[r²SCAN+rVV10//rev-vdW-DF2] elementary step Al(N(CH3)2)3F* → Al(N(CH3)2)3* + F* over the Al–Rh-terminated (110) surface of RhAl (remark: the same calculation in rev-vdW-DF2 missed its lab check): reaction barrier measured from the adsorbed reactant = 1.08 eV
[LDA] Mn occupying Si sites at a symmetric tilt boundary in C11b MoSi2 (boundary plane (112), tilt axis [1-10]), solute coverage 1.22 atoms/nm² (remark: the functionals differ on the solute's moment): magnetic moment of the Mn impurity = 2.56 μ_B
[optB88-vdW//rev-vdW-DF2] reaction CH3NH2(a) → CH2NH2(a) + H(a) on IrSi(011), Si termination, b < a < c axis convention (remark: the same calculation in rev-vdW-DF2 missed its lab check): reaction barrier measured from the adsorbed reactant = 1.61 eV, transition-state energy referenced to the vapour-phase reactant = 0.08 eV
[a collision-limit estimate on r²SCAN-D4//PBE0-D3(BJ)] gas-phase reaction Ti(CF3)Cl3 → TiCl3 + CF3 (remark: not checked against measurements): upper bound on log10(k∞/s⁻¹) at 200 °C = -3.4, upper bound on log10(k∞/s⁻¹) at 300 °C = 0.5, upper bound on log10(k∞/s⁻¹) at 400 °C = 3.3
[r²SCAN + Landauer transport] (501)[010] symmetric tilt grain boundary in θ-CuAl2 (remark: this method missed its lab check on pure metals' clean boundaries; may include another fault beside the boundary): area-specific resistance = 1.05 fΩ m², mean probability of electron backscattering at the interface = 49.6 %, Landauer conductance per unit cross-sectional area = 0.4707 ×10¹⁵ S/m²
[r²SCAN] an O vacancy with added H near the interface of amorphous HfO2 on amorphous In3GaZn2O8, 0.0 Å into the amorphous HfO2 from interface 2 (remark: one site in one model; the passivant doesn't stay bonded at the defect; this method missed its lab check): equilibrium O-H bond length, charge state +3 = 0.991 Å, harmonic O-H bond-stretching frequency, q = +3 = 3173 cm-1, anharmonic O-H stretch wavenumber, charge state +3 = 2808 cm-1, harmonic ω(O-D) at charge state +3 = 2310 cm-1, anharmonic O-D LVM wavenumber, q = +3 = 2120 cm-1
[r²SCAN] germanium, defect pair of C on a lattice site and As on a lattice site, at the measured lattice, charge -1, atom: C with 3 Ge at 1.95 to 1.96 Å, part of the defect: ground-state q_Bader(C) = -1.23 e
[HSE06 (partly with r²SCAN force constants) + T-matrix and Boltzmann transport] gallium phosphide, Na incorporated on the Ga sublattice, BTE-RTA, T = 300 K, q = -2, n_def = 1e20 cm⁻³, carrier-phonon scattering not included (remark: the same calculation in r2SCAN missed its lab check on dopants that give free carriers; the defect's scattering is probably a little low): frequency at which the cumulative κL reaches 50% of its total = 1.4 THz, phonon MFP at 50% thermal conductivity accumulation = 420 nm
[r²SCAN] c-boron nitride, Li interstitial, q = +1: d_Li–N (4 nearest N) = 1.62 Å, stretching force constant between lithium and each of its 4 nearest nitrogen atoms = 15.1 eV/Å², d_Li–B (6 nearest B) = 1.90 Å, stretching force constant between lithium and each of its 6 nearest boron atoms = 6.9 eV/Å²
[CCSD(T) with measured sublimation enthalpies and rev-vdW-DF2's formation energy of the solid] reaction 3 MoCl4(g) + 1/2 Si2Cl6(g) + 15/2 H2(g) → Mo3Si(s) + 15 HCl(g): ΔH(298 K) of reaction = -1.13 eV
[r²SCAN+rVV10] hydrogen-covered silicon (001) 2×1 surface, reaction C (second layer) + Si (top layer) → C (top layer) + Si (second layer) (direct exchange between the top two layers; the two bonded atoms swap places directly, with no adatom or vacancy to help), cell cross-section 2.36 nm² parallel to the surface (remark: not checked against measurements; a spin crossing wasn't calculated; a structure isn't fully relaxed; its electronic state is in doubt): activation barrier = 3.01 eV, ΔE‡_rev = 3.45 eV
[r²SCAN] a-InGaZnO4 cooled at a rate of 3 × 10¹² K/s, O atom (bonded to 1 In and 2 Ga at 1.86 to 2.14 Å), undefected host, quenched structure no. 2 (remark: such values missed their lab check; a learned potential made the glass): C_Q (e²qQ/h) of ¹⁷O = 5.60 MHz, electric-field-gradient (EFG) asymmetry η = 0.31
[HSE06-D3(BJ)//r²SCAN+rVV10] amorphous SiO2 with 4.1 Si-CH3 groups/nm², reaction RuO4 → RuO4 (which only trades O with the surface, and is left with no bond to it), cell footprint 1.45 nm² (remark: r2SCAN+rVV10 missed its lab check on barriers; a lower path may exist; a lower, reacted state exists; may include the release of crowding strain; one patch of a glass that a learned potential made; the saddle may be that of another motion; the slab may have a lower form): activation energy from the adsorbed state = 2.70 eV
[r²SCAN] vanadium disilicide (P6_222, No. 180), jump of one matrix vanadium atom into an adjacent vacant vanadium site, d = 3.09 Å, Δ(x, y, z) = (0.5, 0, -0.33) in fractional coordinates (remark: not checked against measurements; not relaxed in its magnetic state): saddle-point energy relative to the initial state = 4.79 eV
[TASK] AuCu3-type ScPd3 (remark: not checked against measurements): total Fermi surface area, summed over both spins = 22.9 Å⁻², average Fermi velocity = 6.84 ×10⁵ m/s, electronic density of states at the Fermi energy, N(EF) = 0.481 states/(eV atom)
[transition-state theory on rev-vdW-DF2//r²SCAN+rVV10] amorphous Al2O3 with 7.2 OH per nm², reaction triazole* → triazole at a full inhibitor layer of 1,2,4-triazole (bound by triazole + OH* → C2H2N3* + H2O; 2.7 per nm²), 1.11 nm² cell (remark: r2SCAN+rVV10 missed its lab check on layers' densities and losses; one patch of a glass that a learned potential made; the saddle may be that of another motion; the slab has a lower form): log₁₀ of the net reaction rate per surface site (s⁻¹) at 150 °C, side reactions ignored = -2.4, log₁₀ of the net reaction rate per surface site (s⁻¹) at 250 °C, side reactions ignored = 1.5, log₁₀ of the net reaction rate per surface site (s⁻¹) at 350 °C, side reactions ignored = 4.1, log₁₀ of the net reaction rate per surface site (s⁻¹) at 450 °C, side reactions ignored = 6.0